crystal  system  method  remark  reverse Ea relative to isolated adsorbed products [eV]
the reaction SiH2I2* → SiH2I* + I* on Co/Si-terminated CoSi(100) precovered with 8.5 Cl per nm²  1.17 nm² cell  r²SCAN+rVV10//rev-vdW-DF2  the same calculation in rev-vdW-DF2 missed its lab check on clean surfaces' barriers; the surface itself rearranges; the layer rearranges into a higher form than its reference, and a lower one may exist; the saddle has no imaginary mode on a rigid slab; the barrier may be too low, as DFT didn't follow the whole path; the slab's lower magnetic state isn't used  1.34